Computed values

| Formula | Space group | System | Theory | Remark | Result |
|---|---|---|---|---|---|
| diamond cubic elemental silicon | Fd3̄m | Ge interstitial defect, net spin moment: 0 μB for charge 0, 1 μB for charge -1 | HSE06 | one charge would lose its carrier to a band; such energies were too low in their lab check | vertical defect-to-conduction-band transition energy, initial charge -1 0.05 eV; vertical emission energy for radiative capture of a hole by the defect in charge state -1 1.09 eV |
| the reaction CH2CH* → C2H2* + H* on Si-terminated MnP-type RhSi(011) (axes b < a < c) | - | - | RPBE//rev-vdW-DF2 | - | Ea from the adsorbed reactant 1.46 eV |